Calculated properties

* KSnHI₂ [P2₁/m]: rVV10 electron effective mass 0.39 electron masses
* Cd₃In₂GaP₃Se₃ [Cm]: PET-OMAD-S (machine-learned potential) bulk modulus 59 GPa
* Mo₃S₅Se [P3m1]: HSE06+D3(BJ) computed smallest direct gap 1.787 eV, hole mass (harmonic mean over directions) 0.690 m_e
* KNa2N9 [C2/m]: PET-OMat-S (machine-learned potential) shear modulus (Hill average) 8.45 GPa, Young's modulus (Hill average) 22.42 GPa, highest zone-centre vibration of the computed cell 2206 cm⁻¹, energy of mixing from KN3 and NaN3 in the R-3m structure 3.092 meV/atom, Poisson's ratio (Hill average) 0.327, longitudinal speed of sound in a polycrystal 4.366 km/s
* A15 Ta₃Au [Pm3̄n]: MACE-MPA-0 (machine-learned potential) lowest optical phonon at the zone centre (negative if imaginary) 52.90 cm⁻¹
* Sn₃S₄Se₂ [C2/m], under uniaxial strain of -4.5% in the [010] direction, other dimensions fixed: rVV10 energy relative to the unstrained cell 18.64 meV/atom, uniaxial stress, positive in tension -5.651 GPa
* K2PdO2 [Immm]: CHGNet 0.3.0 (machine-learned potential) (remark: without LO-TO splitting) highest zone-center phonon 479 cm⁻¹
* HfRu₂B₂ [I4/mmm]: r²SCAN lowest optical phonon at the zone centre (negative if imaginary) 119.5 cm⁻¹
* Zr2AuCu [P4/mmm]: OFR2 volume 18.2 Å³ per atom
* ordered Ga₀.₆Al₀.₄As₀.₈Sb₀.₂ [R3m]: HSE formation energy -0.46 eV per atom
* Na2TeI6 [P-31m]: optB88-vdW formation energy -1.10 eV per atom
* inverse spinel MgIn₂O₄ [Imma]: HSE computed smallest direct gap 2.980 eV